DFT results

We ran CHGNet 0.3.0 (machine-learned potential) on NbVO5 in P21/m and found that its bulk modulus is 102 GPa.
When Ag<sub>2</sub>CdSiS<sub>3</sub>Se in Cm is calculated with PBEsol, the hole mass (harmonic mean over directions) is 1.010 m_e, the shear modulus (Hill average) is 17.50 GPa, the Young's modulus (Hill average) is 48.08 GPa, the Poisson's ratio (Hill average) is 0.374 and the longitudinal speed of sound in a polycrystal is 4.191 km/s.
When ZnGeN2 in R3m is calculated with LDA (remark: doubtful: it includes the strain energy of another functional's geometry), the formation energy is -0.36 eV/atom.
When a (010) slab of PbSn<sub>5</sub>Te<sub>6</sub> in C2/m (6.7 Å slab) is calculated with SCAN+rVV10 (remark: doubtful: it includes the strain energy of another functional's geometry), the surface energy is 0.56 J/m2.
We ran r2SCAN+rVV10 on a neutral As vacancy (site 6 of 6) in Al7PAs6 in R3m (42-atom cell) (remark: doubtful) and found that its calculated widest gap near the Fermi level is 0.685 eV.
When TiTa<sub>2</sub>Mo<sub>3</sub> in P4/mmm is calculated with PBEsol, the formation energy is -0.13 eV/atom.
We ran HSE06 on ScZn3AlO6 in R3m and found that its calculated widest gap near the Fermi level is 3.912 eV and its calculated gap between filled and empty levels is 3.912 eV.
We ran HSE06 on Ag<sub>2</sub>SiAs<sub>2</sub> in I-42d and found that its lattice constant a is 6.817 Å, its lattice constant c is 8.909 Å, its density is 6.316 g/cm³, its mean distance to the nearest neighbour is 2.460 Å and its shortest distance between two atoms is 2.355 Å.
Experiment gives ZrO2 (P42/nmc) a band gap of 5.8 eV (tetragonal). When t-ZrO<sub>2</sub> is calculated with MS-PBEl, the calculated widest gap near the Fermi level is 4.460 eV and the calculated gap between filled and empty levels is 4.460 eV.
We ran r2SCAN+D3(BJ) on CaOCl in C2/m (remark: doubtful) and found that its electron effective mass is 1.29 m_e.
When MgHg<sub>5</sub>SeTe<sub>5</sub> in P1 is calculated with r2SCAN, the lattice constant a is 4.596 Å, the lattice constant b is 9.175 Å and the lattice constant c is 10.23 Å.
We ran mBEEF on silicon on the phosphorus site (SiP) (site 1 of 8) in ordered In<sub>0.375</sub>Al<sub>0.625</sub>P in R3m (1 out of 24) (remark: doubtful: it includes the strain energy of another functional's geometry) and found that its substitution energy is 2.28 eV.